DFT results

We ran GGA-PBEsol on the band of the rock of CH3 bonded to Al (the lower in wavenumber of 2 such; one mode per cell) at the reacting site after the step AlMe2* → AlMe* + Me* (earlier: AlMe3 monomer dissociates at its bond to Me) on bare amorphous InGaZnO4 (1.2 nm² cell) (remark: not checked against measurements; one small patch, and a learned potential made the glass; the product may have lower forms; rough, from few k-points) and found that its per-cell infrared absorption intensity summed over x and y in the surface plane is 90 km/mol.

We ran transition-state theory on HSE06-D3(BJ) on r2SCAN+rVV10 geometries on one Br atom on free-standing graphene with a single C vacancy whose 3 rim atoms are replaced by N (remark: not checked against measurements; bonds of the sheet break open; the atom probably desorbs more easily than it passes; rough, by a factor of ten or more; no tunnelling) and found that its decimal logarithm of the 25 °C crossing rate in s⁻¹ over the through-sheet barrier from the as-landed state is -99.7 and its decimal logarithm of the 400 °C crossing rate in s⁻¹ over the through-sheet barrier from the as-landed state is -37.8.

When breakdown of HCOOH* into HCO* and OH* on an Ru(0001) surface carrying a preadsorbed O layer of 5.9 atoms per nm² (1.02 nm² cell) is calculated with optB88-vdW//rev-vdW-DF2 (remark: not checked against measurements), the ΔrE for separately adsorbed species is 0.15 eV.

When interstitial B in C [Fd-3m] (net spin 0 μB at charge -1 and 1 μB at charge -2, in a metastable form at charge -1) is calculated with DD-r2SCAN + one-dimensional multiphonon theory with HSE06 coupling (remark: the same atoms are lower as another defect; such values missed their lab check badly, and real capture can be far faster), the direct MPE electron capture cross section at 300 K (initial charge -1) is 8.3e-19 cm².

We ran DD-r2SCAN on a pair made of Fe at an interstitial site and C at a substitutional site in Si (net spin 3 μB at charge +1 and 2 μB at charge 0, in a metastable form at charge 0) (remark: the pair isn't bound at some charges) and found that its ΔQ (+1/0) is 1.41 amu^½ Å and its maximum atomic displacement between charge states +1 and 0 is 0.08 Å.

When Zn substituted for one N atom 2.1 Å below the TiN(100) surface is calculated with RPBE on rescaled rev-vdW-DF2 geometries (remark: the same calculation in rev-vdW-DF2 missed its lab check on pure metals), the substitution energy of Zn for N, Zn from solid Zn, N returned to gaseous NH3 minus 3/2 H2 is 5.72 eV and the E_segr from a like site at 4.3 Å depth to this site (negative if exothermic) is -0.06 eV.

We ran GGA-PBEsol on Mg diffusion in bulk fcc Rh (remark: the same calculation in r2SCAN missed its lab check) and found that its Mg–V pair migration energy (Rh sites) is 1.95 eV.

We ran BEEF-vdW on rev-vdW-DF2 geometries on an ordered monolayer of the carboxylic acid C5H10O2 (R-COOH → RCOO* + ½ H2, R = butyl) on bare Ni(111) surface (5.5 molecules per nm², 2 per cell) (remark: not checked against measurements; uncertain by about 0.2 μB) and found that its Δμ_spin of the ferromagnetic slab (coated − uncoated) is 0.2 μB per molecule.

When a Ga atom (bonded to 4 O; 3.36 Å from the defect) at interstitial H (charge -1; as a hydroxyl; nearest metals Ga at 2.5 Å, Ga at 2.5 Å, Ga at 2.7 Å, Ga at 2.9 Å and Ga at 3.1 Å) in non-crystalline Ga2O3 is calculated with r²SCAN (remark: such values missed their lab check; a learned potential made the glass; metals trap two of the electrons), the C_Q(⁷¹Ga) is 18.5 MHz and the η (EFG) is 0.38.

We ran DD-r2SCAN on a pair made of a N-on-O antisite defect and a C substitutional on N in Si2N2O [No. 36] (in its lowest form at each charge) (remark: not checked against measurements) and found that its V_rel (q = +1, EF = VBM) is -3.3 Å3 and its relaxation volume (charge state +1, electron reservoir at the CBM) is 6.9 Å3.

When an O atom (bonded to 2 In and 1 Zn; 2.64 Å from the defect) at interstitial H (charge -1; as H on metal; nearest metals In at 1.8 Å, In at 2.1 Å, Ga at 2.7 Å, Ga at 2.8 Å and In at 3.2 Å) in a-In–Ga–Zn–O with cation ratio In:Ga:Zn = 2:3:1 is calculated with HSE06 on r2SCAN geometries (remark: such values missed their lab check; a learned potential made the glass; the structure isn't a minimum in HSE06; usually not the lowest form at this charge; includes a lasting rearrangement of the glass), the ¹⁷O QCC (C_Q) is 4.86 MHz.

We ran r2SCAN-D4/SMD//B3LYP-D4 on the aqueous cleavage of the Zr-O bond of Zr(OSiH3)2(OH)-OSiH3 (a cluster model of a silicate of Zr) by H2O2 (keeping its O-O bond) (3 further explicit waters, etchant at 1 mol/L, a path on which the metal first binds the new group) (remark: this method missed its lab check; the metal has fewer neighbors than in many solids, so may react far more easily than its film; the metal may hold too few waters; ωB97M-V's barriers on metals are below measured ones; forms with a further bridge, which can be much lower, were left out) and found that its ΔG‡ at 25 °C (maximum rise in G from the reactants or any prior minimum) is 27.8 kJ/mol and its log10 of the Eyring rate constant per bond (s⁻¹) at 25 °C and 1 M etchant is 7.9.

When 2H-WS2 (P63/mmc) with a substitutional Os_W density of 7.7×10²⁰ cm⁻³ (4.17% of the W sublattice) (bulk layered crystal, periodic array of neutral dopants, at the undoped r2SCAN+rVV10 lattice, site symmetry mm2, no spin-orbit coupling) is calculated with TASK on r2SCAN+rVV10 geometries (remark: not checked against measurements), the undoped-host energy of the conduction valley 0.25 of the way from K toward H, measured from the CBM is 0.022 eV and the change in the conduction valley energy at 0.25 of the K→H path relative to the band edge due to doping is -0.106 eV.

When an ordered monolayer of the sulfonic acid C18H38O3S (R-SO3H → RSO3* + H*, R = octadecyl, H* on a surface anion) on bare tetragonal SrTiO3(001), TiO2-ended (3.3 molecules per nm², 1 per cell) is calculated with BEEF-vdW on rev-vdW-DF2 geometries (remark: not checked against measurements), the energy change per molecule on reaction of the gas with the uncoated surface (negative if energy is released) is -3.56 eV.

We ran HSE06 on r2SCAN geometries on Si3Ge (P-4m2) with a substitutional In concentration of 3.8×10²⁰/cm³ (3.12% of Ge lattice sites) (ordered alloy, periodic array of neutral dopants, at the undoped r2SCAN lattice, no spin-orbit coupling) (remark: not checked against measurements) and found that its penetration of the Fermi level into the valence band is 0.178 eV and its EC − EF is 0.953 eV.

We ran HISS on a Ge substitutional on La in A-type La2O3 (net spin 1 μB at charge 0 and 0 μB at charge -1, in a metastable form at charge -1) (remark: one charge is never the lowest (negative U); this method missed its lab check) and found that its (0/-) thermodynamic transition level above the valence band edge is 3.47 eV and its (0/-) thermodynamic transition level below the conduction band edge is 2.43 eV.

We ran r2SCAN+rVV10 on 6L MoS2 with AbA-BcB-CaC-AbA-CaC-BcB stacking (sites lettered from the bottom, anions in capitals) (remark: not checked against measurements) and found that its interlayer binding energy per interface is 22.18 meV/Å².

We ran HSE on a Ca substitutional on Si in Si2CN4 [No. 41] and found that its lower limit of the stable charge states is -2 e.

When a W atom (bonded to 6 C) of intact adsorbed W(CO)6 on bare monoclinic-phase HfO2 (-111) substrate (coverage 0.76 per nm²) is calculated with r2SCAN+rVV10, the min. W-C bond distance is 1.96 Å, the maximum bond distance r_max(W–C) is 2.20 Å and the height h above the top non-H atom of the adsorbate-free slab is 2.8 Å.

When the gas-phase dissociative electron attachment e⁻ + ScH(tBu)2 → Sc(tBu)2 + H⁻ is calculated with B2GP-PLYP-D3(BJ)//ωB97X-D3(BJ) (remark: not checked against measurements), the thermochemical threshold at 0 K is 2.69 eV.

When *W(CH3)6 → *W(CH2)(CH3)5 + *H over W(110) is calculated with RPBE//rev-vdW-DF2 (remark: this method puts whole depositions too far uphill), the ΔrE for separately adsorbed species is -1.92 eV.

When a near-interfacial O vacancy in the HfO2/InP(001) heterostructure (In-terminated substrate) (0.3 Å into the amorphous HfO2 from interface 1, the upper cation-terminated (001) face of InP against HfO2, at a site bonded to 1 Hf + 2 In) is calculated with HSE (remark: one site in one model; one charge is only metastable; includes a wider rearrangement of the stack; not converged with the cell's size; a lower structure may be missing; this method missed its lab check), the +2/0 trap level above the valence band edge of amorphous HfO2 is 3.20 eV and the trap level (+2/0) below EC of a-HfO2 is 2.35 eV.

When Ga on Si's site next to Sn on Si's site in α-quartz SiO2 [P3221] (charge 0, spin 1/2, about C1 symmetry, nucleus: Si with 4 O at 1.60 to 1.62 Å, 3.79 Å from the atom with the most spin) is calculated with HSE (remark: the isotropic part lacks core polarization), the ²⁹Si isotropic hyperfine coupling constant is 3.13 MHz and the axial component b of the ²⁹Si hyperfine tensor (A∥ = a + 2b) is -0.38 MHz.

We ran harmonic transition-state theory on optB88-vdW//rev-vdW-DF2 on the elementary step acac* → CH3CCHC(CH3)O* + O* on Ni2Al3(10-11) (Al-terminated) (acac: acetylacetonate) (remark: the same calculation in rev-vdW-DF2 missed its lab check on barriers) and found that its lg(k_fwd/s⁻¹) at 200 °C is 11.3, its lg(k_fwd/s⁻¹) at 300 °C is 11.5, its lg(k_fwd/s⁻¹) at 400 °C is 11.6 and its log10 of the reverse rate coefficient in s⁻¹ per surface site at 300 °C, for unit coverages of the reacting species is -0.2.